Calculated properties

r2SCAN run on monoclinic ZrO2 (P2_1/c, #14), Sr-H pair (Sr_Zr–H_i), charge state -1 finished: Bader charge of one O atom 1.0 Å from the defect center = -1.38 e, Bader charge of one O atom 2.1 Å from the defect center = -1.28 e, Bader charge of one O atom 2.4 Å from the defect center = -1.29 e, Bader charge of one O atom 2.5 Å from the defect center = -1.35 e, mean QTAIM charge q(Zr) of 2 atoms 2.6 Å from the centre of the defect = 2.64 e, Bader charge of one O atom 2.8 Å from the defect center = -1.37 e
r2SCAN run on a-In–Ga–Zn–O with cation ratio In:Ga:Zn = 3:2:1, O atom (bonded to 2 Ga and 1 Zn; 3.01 Å from the defect) at an O vacancy (charge +2; the missing O was bonded to 1 In, 1 Ga and 2 Zn; nearest metals In at 2.2 Å, Zn at 2.3 Å, Ga at 2.5 Å, Zn at 2.6 Å and In at 3.6 Å) (remark: not checked against measurements; a learned potential made the glass; includes a lasting rearrangement of the glass; without the cell's charged background, about 0.2 eV higher per unit of positive charge; with the core hole its sign may differ) finished: ΔEB(O 1s, initial state) with respect to the pristine-film O average = 0.38 eV, initial-state chemical shift of the O 1s XPS binding energy from the same atom's defect-free value = 0.29 eV
r2SCAN on HSE06 geometries run on diamond-cubic Ge (Fd-3m, #227), substitutional Cr impurity (Cr_Ge), at the measured lattice, charge 0, spin 1, about Td symmetry, nucleus: Cr with 4 Ge at 2.47 to 2.48 Å, part of the defect and with the most spin (remark: transition-metal guests' couplings missed their lab check; may be spin-contaminated; the orbital term is left out, and may be large; in a test radical the isotropic part was over 25% off the all-electron value) finished: ⁵³Cr isotropic hyperfine parameter a = -10.1 MHz, axial part (A∥ − A_iso)/2 of the ⁵³Cr hyperfine tensor = 0.00 MHz
rev-vdW-DF2 with HSE06 band edges run on MgZn3Se4 (P-43m, #215), Fe substitutional on Mg (Fe_Mg), ordered alloy, chemical potentials referenced to the elemental phases (remark: not checked against measurements) finished: defect formation enthalpy with the Fermi energy at midgap = 2.67 eV, most stable charge state with the Fermi level at midgap = 0.00 e
HISS run on alpha-SnO (P4/nmm, #129), O monovacancy (V_O), net spin moment: 1 μB for charge +1, 0 μB for charge 0 (remark: one charge is never the lowest (negative U); from an extrapolated curve; such barriers missed their lab check, and real ones can be far lower) finished: classical activation energy for electron capture at charge +1, from the CC diagram = 0.01 eV
r2SCAN-D4/SMD//B3LYP-D4 with no outer waters and a literature proton hydration energy run on reaction [B(C2H4NO2)(OH)2] + H2O ⇌ [B(C2H4NO2)(OH)3]⁻ + H⁺ in aqueous solution, ligand, in any protonation state: glycinate (remark: the same calculation in ωB97M-V/SMD missed its lab check; the method's mean absolute error on like measurements is 4.0 log units) finished: negative base-10 logarithm of the acid dissociation constant at 25 °C = 11.4
ωB97M-V/SMD//B3LYP-D4 with no outer waters run on aqueous conversion of [Mn(C2H4NO2)(OH)(H2O)3] (distorted octahedral, sextet, ligand bound by 1 amine N and 1 carboxyl O) to [Mn(C2H4NO2)(OH)(H2O)] (tetrahedral, sextet, ligand bound by 1 amine N and 1 carboxyl O), balanced by liquid water; ligand, in any protonation state: glycinate (remark: not checked against measurements) finished: change in standard Gibbs free energy at 25 °C = 7.3 kJ mol⁻¹
CCSD(T)//ωB97X-D3(BJ) run on gas-phase dissociative ionization e⁻ + PMe2(OtBu) → PMe2 + OtBu⁺ (rearranged) + 2 e⁻ (remark: not checked against measurements) finished: minimum energy thermochemically required for the reaction at 0 K = 9.66 eV
r2SCAN run on a-In–Ga–Zn–O with cation ratio In:Ga:Zn = 1:3:2, O atom (bonded to 1 In and 2 Ga; to 1 In, 1 Ga and 1 Zn without the defect; 3.33 Å from the defect) at an O vacancy (charge +2; the missing O was bonded to 1 In, 2 Ga and 1 Zn; nearest metals In at 2.0 Å, Ga at 2.3 Å, Zn at 2.4 Å, Ga at 2.4 Å and In at 2.7 Å) (remark: not checked against measurements; a learned potential made the glass; includes a lasting rearrangement of the glass; without the cell's charged background, about 0.2 eV higher per unit of positive charge; with the core hole its sign may differ) finished: ΔEB(O 1s, initial state) with respect to the pristine-film O average = -0.31 eV, initial-state chemical shift of the O 1s XPS binding energy from the same atom's defect-free value = -0.08 eV
LC-ωPBE-D3(BJ)/SMD//B3LYP-D4 run on the aqueous cleavage of the Hf-O bond of Hf(OH)2F-OHf(OH)3 (a cluster model of HfO2) by H2O2 (keeping its O-O bond), 3 further explicit waters, etchant at 1 mol/L, a path on which the metal first binds the new group (remark: this method missed its lab check; includes the metal's uptake of water; the metal may hold too few waters; forms with a further bridge, which can be much lower, were left out) finished: Gibbs free energy of the reactant complex relative to the separated reactants at 25 °C = -91.1 kJ mol⁻¹, Gibbs free energy of the first transition state (Hf-O bond formation) relative to the separated reactants at 25 °C = -73.4 kJ mol⁻¹, ΔG of the first intermediate (bond unbroken, new non-aqua ligand on the metal) vs. separated reactants at 25 °C = -113.6 kJ mol⁻¹, relative Gibbs energy of TS2 (hydrogen transfer, 25 °C, separated reactants as zero) = -112.3 kJ mol⁻¹, relative Gibbs energy ΔG of INT2 (bond uncleaved, incoming non-water group bound to the metal, 25 °C, separated reactants as zero) = -127.6 kJ mol⁻¹, ΔG(TS3, H transfer) vs. separated reactants at 25 °C = -112.4 kJ mol⁻¹
PBEsol on HSE06 geometries run on wurtzite AlN (P63mc), Y on Al's site next to interstitial N, charge +2, spin 1/2, about C1 symmetry, nucleus: Al with 4 N at 1.82 to 1.96 Å, 2.79 Å from the atom with the most spin finished: quadrupole coupling constant CQ(²⁷Al) = 18.0 MHz, spin-up minus spin-down electron count in the atom's Voronoi cell = 0.029 electrons
LDA run on monoclinic (P21/c) HfO2 with Mg on 6.25% of the cation sites and compensating vacancies on 3.12% of the O sites, clamped to the polar phase's (111) plane at +2% biaxial strain, in its own lowest orientation, one quasi-random Hf30Mg2O62 cell (remark: not checked against measurements) finished: film energy relative to the polar orthorhombic phase (Pca2_1) film = -2.2 meV per formula unit